Computed values

crystal; case; theory; remark; result
substitutional Ge impurity at a lattice site 4.6 Å beneath the (110) surface of Ta; -; BEEF-vdW on rescaled rev-vdW-DF2 geometries; the same calculation in rev-vdW-DF2 missed its lab check on pure metals; E_f(Ge_Ta) with respect to solid Ge and Ta -0.25 eV
amorphous Ta₄N₅ with one Ta atom replaced by Y; averaged over sites; RPBE on r²SCAN geometries; "not checked against measurements; a learned potential made the glass"; E_sub with μ_Y and μ_Ta set to the bulk elements -0.84 eV
aluminum incorporated at one lattice site of the silicon plane that terminates the (112) surface of tetragonal MoSi₂; -; BEEF-vdW on rescaled rev-vdW-DF2 geometries; the same calculation in rev-vdW-DF2 missed its lab check on pure metals; "E_f(Al_Si) with respect to solid Al and Si -0.27 eV; segregation energy relative to the equivalent site 4.4 Å below the surface (negative if this site is favored) -0.44 eV"
one tin atom incorporated on the silicon sublattice in the outermost plane of the silicon-terminated (101̄2) face of NbSi₂; -; r²SCAN+rVV10 on rescaled rev-vdW-DF2 geometries; the same calculation in rev-vdW-DF2 missed its lab check on pure metals; "ΔE_sub for host + α-Sn(s) → Sn-substituted host + Si(s) -0.07 eV; segregation energy relative to the equivalent site 4.1 Å below the surface (negative if this site is favored) -1.58 eV"
substitutional Ga impurity at a lattice site 2.1 Å beneath the (110) surface of Mo; -; rev-vdW-DF2; this method missed its lab check on pure metals; "Ga-on-Mo defect formation energy E_f (chemical potentials: gas-phase GaH₃ − 3/2 H₂ for Ga, elemental solid for Mo) -1.41 eV; segregation energy relative to the equivalent site 4.4 Å below the surface (negative if this site is favored) 0.16 eV"
one In atom filling a single W vacancy 3.1 Å beneath the Si-terminated (112) facet of tetragonal-phase WSi₂; -; BEEF-vdW on rescaled rev-vdW-DF2 geometries; "the same calculation in rev-vdW-DF2 missed its lab check on pure metals; metastable, as a structure with a displaced host atom lies lower"; "In-on-W defect formation energy E_f (chemical potentials: gas-phase InH₃ − 3/2 H₂ for In, elemental solid for W) 1.71 eV; segregation energy relative to the equivalent site 5.1 Å below the surface (negative if this site is favored) -0.57 eV"
substitutional Sc impurity at a lattice site 4.4 Å beneath the (111) surface of Ir; -; BEEF-vdW on rescaled rev-vdW-DF2 geometries; the same calculation in rev-vdW-DF2 missed its lab check on pure metals; E_f(Sc_Ir) with respect to solid Sc and Ir -2.07 eV
F substituting for one Co atom at a depth of 4.1 Å in Al/Co-terminated CoAl(110); optimized geometry has F off its nominal site; BEEF-vdW on rescaled rev-vdW-DF2 geometries; the same calculation in rev-vdW-DF2 missed its lab check on pure metals; E_sub (F from HF(g) − ½ H₂(g), Co to FM bulk Co) 2.61 eV
Al₃Sc(111) slab with one Zr atom substituted at the Al site 2.5 Å below its Al/Sc-terminated surface; -; rev-vdW-DF2; this method missed its lab check on pure metals; "E_f(Zr_Al) with respect to solid Zr and Al 0.92 eV; segregation energy relative to the equivalent site 4.9 Å below the surface (negative if this site is favored) -0.17 eV"
Si-terminated C54-TiSi₂(111) with one outermost-layer Si atom replaced by Nb; niobium atom shifts off its nominal site on relaxing, crystal axes a < b < c; BEEF-vdW on rescaled rev-vdW-DF2 geometries; "the same calculation in rev-vdW-DF2 missed its lab check on pure metals; the clean surface is partly reconstructed"; "E_f(Nb_Si) with respect to solid Nb and Si 1.41 eV; segregation energy relative to the equivalent site 4.4 Å below the surface (negative if this site is favored) -0.06 eV"
substitutional Mo impurity at a lattice site 4.0 Å beneath the (110) surface of Rh; -; BEEF-vdW on rescaled rev-vdW-DF2 geometries; the same calculation in rev-vdW-DF2 missed its lab check on pure metals; "E_f(Mo_Rh) with respect to solid Mo and Rh -1.05 eV; segregation energy relative to the equivalent site 5.2 Å below the surface (negative if this site is favored) -0.07 eV"
substitutional P impurity at a lattice site 3.9 Å beneath the (100) surface of Pd; -; BEEF-vdW on rescaled rev-vdW-DF2 geometries; the same calculation in rev-vdW-DF2 missed its lab check on pure metals; P-on-Pd defect formation energy E_f (chemical potentials: gas-phase PH₃ − 3/2 H₂ for P, elemental solid for Pd) -1.05 eV